With HSE06 ΔSCF on r2SCAN+rVV10 geometries, we obtain for a C atom (in C6H17HfN2O; bonded to 3 H and N; one of 2 alike) of the adsorbed product of the step O-Hf(NEtMe)3* + H2O → O-Hf(NEtMe)2(OH)* + HNEtMe (earlier: Hf(NEtMe)4 binds at O-H and loses NEtMe as HNEtMe) on hydroxylated monoclinic HfO2(001), with 7.6 bridging OH per nm² (coverage 0.95 per nm²) (remark: its lab check passed, but had no case like this; the product may have lower forms) a C 1s core-level binding energy (CLBE, from the surface's pre-adsorption vacuum level, aligned to one measured peak) of 290.30 eV.

With r2SCAN ΔSCF on r2SCAN+rVV10 geometries, we obtain for a C atom (in C4H12NSi; bonded to 3 H and Si; one of 2 alike) of the adsorbed product of the step O-H* + SiMe2(NMe2)2 → O-SiMe2(NMe2)* + HNMe2 on α-cristobalite SiO2(101) with 4.9 single silanols per nm² (coverage 0.61 per nm²) (remark: its lab check passed, but had no case like this; the product may have lower forms) a C 1s core-level binding energy (CLBE, from the surface's pre-adsorption vacuum level, aligned to one measured peak) of 290.07 eV.

Calculations on a C atom (in C10H24MoN3; bonded to N and 3 C; one of 2 alike) of reacted Mo(NtBu)2(NMe2)2 (split into C10H24MoN3 (on Mo) and C2H6N (on Mo)) on clean Mo(110) surface (coverage 0.65 per nm²) with r2SCAN ΔSCF on r2SCAN+rVV10 geometries (remark: its lab check passed, but had no case like this; other products may be lower) yield a C 1s binding energy (referenced to the Fermi level, calibrated to one measured line) of 286.20 eV.

With r2SCAN ΔSCF on r2SCAN+rVV10 geometries, we obtain for a C atom (in C6H14NSi; bonded to 3 H and C; one of 4 alike) of reacted SiH3(NiPr2) (split into C6H14NSi (on Ir) and 3 × H (on Ir)) on bare Ir(111) (coverage 0.98 per nm²) (remark: its lab check passed, but had no case like this; other products may be lower; the hole is probably overscreened in this small cell; a charge-transfer final state, so the main line may lie higher) a C 1s binding energy (referenced to the Fermi level, calibrated to one measured line) of 284.60 eV.

Calculations on a C atom (bonded to 2 H and 2 C) of gaseous ethylbenzene (PhEt) (isolated molecule) with r2SCAN ΔSCF on r2SCAN+rVV10 geometries yield a C 1s binding energy (referenced to the vacuum level, calibrated to one measured line) of 290.60 eV, a C 1s CLS relative to C coordinated to 4 H in an isolated CH4 molecule of -0.24 eV, a C 1s initial-state shift vs. C bound to 4 H in CH4(g) of 0.67 eV and a screening term in ΔEB(C 1s) relative to C bound to 4 H in CH4(g) of -0.91 eV.

With HSE06 ΔSCF on r2SCAN+rVV10 geometries, we obtain for a C atom (in C5H7O2; bonded to O and 2 C; one of 2 alike) of reacted acetylacetone (enol) (split into C5H7O2 (on Ga) and H (on N)) on GaN(10-10) (clean surface) (coverage 1.01 per nm²) (remark: its lab check passed, but had no case like this; other products may be lower; less sure, as electrons probably drifted into a level that the hole pulls down) a C 1s core-level binding energy (CLBE, from the surface's pre-adsorption vacuum level, aligned to one measured peak) of 292.09 eV.

Calculations on a C atom (bonded to 3 H and Si; one of 2 alike) of intact adsorbed SiMe2Cl2 on bare RuAl(110) (coverage 1.00 per nm²) with PBEsol ΔSCF on r2SCAN+rVV10 geometries (remark: its lab check passed, but had no case like this; at best metastable, as a reacted form is lower; the hole is probably overscreened in this small cell) yield a C 1s binding energy (referenced to the Fermi level, calibrated to one measured line) of 284.97 eV.

With HSE06 ΔSCF on r2SCAN+rVV10 geometries, we obtain for a C atom (in C6H6N; bonded to N and 2 C) of the adsorbed product of the step OH* + aniline → NHPh* + H2O on hydroxyl-terminated beta-Ga2O3 (010) surface carrying 5.8 OH/nm² at terminal sites and 5.8 OH/nm² at bridging sites (coverage 0.73 per nm²) (remark: its lab check passed, but had no case like this; the product may have lower forms) a C 1s core-level binding energy (CLBE, from the surface's pre-adsorption vacuum level, aligned to one measured peak) of 290.14 eV.